DFT results

According to r²SCAN, Li3AuN6 (space group P3m1) has a ρ of 4.13 g/cm^3, a cohesive energy of the solid of 3.85 eV per atom and a N(E_F) of 0.365 per eV per atom.
At the r2SCAN+rVV10 level, Tl2Cu2ThTe4 (space group C2/m) shows a ρ of 7.90 g/cm^3, a formation energy with respect to competing phases of 15 meV atom⁻¹ and a cohesive energy of the solid of 3.89 eV per atom.